DFT results

r2SCAN molecular dynamics run on MgO (Fm-3m, No. 225), primary Mg recoil, bonded to 6 O, 184-atom cell at 0 K, kicked about 3° off [211], 37° from pointing at a bonded neighbour, on a line that passes 1.1 Å from the O atom 3.5 Å ahead, one trajectory after a recoil of 56.3 eV finished: number of vacant Mg sites left = 0.00, number of vacant O sites left = 1, number of atoms left out of place (interstitial, shifted or on another element's site) = 2, number of atoms that took a like atom's site = 3, final distance of the struck atom from its site = 3.0 Å